Computed values

N(CH3)3* → CH3N(CH2)CH3* + H* on Rh(111) by rev-vdW-DF2 (remark: this method missed its lab check) → activation barrier from the adsorbed reactant 0.70 eV, energy of the transition state relative to the gas-phase reactant -0.63 eV
CH3C(C)CH3* → CH3C(C)CH2* + H* on Ru(10-11) by rev-vdW-DF2 (remark: this method missed its lab check) → activation barrier from the adsorbed reactant 0.28 eV
SiH2F* ⟶ SiHF* + H* at the Si-terminated (011) facet of PtSi (lattice constants b < a < c) by optB88-vdW//rev-vdW-DF2 (remark: the same calculation in rev-vdW-DF2 missed its lab check) → activation barrier from the adsorbed reactant 0.50 eV
CCH2CHCCCH2CHC* → CCHCH2CCCHCHC* + H* on Ir(111) by rev-vdW-DF2 (remark: this method missed its lab check) → activation barrier from the adsorbed reactant 0.94 eV
reaction acac* → CH3C(O)CHC(CH2)O* + H* on Al-terminated θ-CuAl2(001), acac: acetylacetonate by optB88-vdW//rev-vdW-DF2 (remark: the same calculation in rev-vdW-DF2 missed its lab check; the surface itself rearranges) → activation barrier from the adsorbed reactant 1.08 eV
MoO2(NH3)Br* → MoO2(NH2)Br* + H* on the Mo/N-terminated β-Mo2N(001) surface by RPBE//rev-vdW-DF2 → activation barrier from the adsorbed reactant 0.75 eV
reaction Al(CH3CH(CH2)CH3)(CH3)* → Al(CH3CH(CH2)CH3)* + CH3* on Al-terminated γ-TiAl(110) by r²SCAN+rVV10//rev-vdW-DF2 (remark: the same calculation in rev-vdW-DF2 missed its lab check; the slab's lower magnetic state isn't used) → activation barrier from the adsorbed reactant 0.06 eV
CCHCHC* → CCHCC* + H* on Co(0001) by r²SCAN+rVV10//rev-vdW-DF2 (remark: the same calculation in rev-vdW-DF2 missed its lab check; its magnetic state may differ from rev-vdW-DF2's) → activation barrier from the adsorbed reactant 1.19 eV